{"compound": "bare TiN(100)", "system": "tricarbonyl(trimethylenemethane)ruthenium adsorbed on a full inhibitor layer of methanesulfonic acid (bound by MeSO3H → CH3SO3* + ½ H2; 5.6 per nm²), less one molecule per cell,, 1.78 nm² cell", "method": "optB88-vdW//r2SCAN+rVV10", "remark": "not checked against measurements; its electronic state is in doubt", "ΔE_ads for the molecularly adsorbed state (negative = stable) [eV]": -0.97}
{"compound": "pristine Cu(110)", "system": "reaction MoCl5 → MoCl5* (between the inhibitors) at a full inhibitor layer of butanethiol (bound by BuSH → C4H9S* + ½ H2; 5.6 per nm²), less one molecule per cell,, 1.08 nm² cell", "method": "rev-vdW-DF2//r2SCAN+rVV10", "remark": "not checked against measurements; the inhibitors move aside, over an unknown barrier; the top may be a constrained point on the way into the layer", "apparent activation energy relative to the separated reactants [eV]": -0.73}